Computed values

compound; case; functional; remark; excess energy of P on a substitutional site over the most favorable P configuration there [eV]; energy difference between the substitutional P–vacancy pair on Rh sites and the most stable state of P there [eV]; ΔE of the P interstitial or interstitialcy vs. the most stable P configuration there [eV]
P diffusion along the coherent interface of Rh(111) with Ru(0001); matched at 1:1 surface cells, rotated by 0°, Ru strained by -0.6% and -0.6%; PBEsol; "the same calculation in r2SCAN missed its lab check; an idealized interface"; 0.00; 1.67; 1.37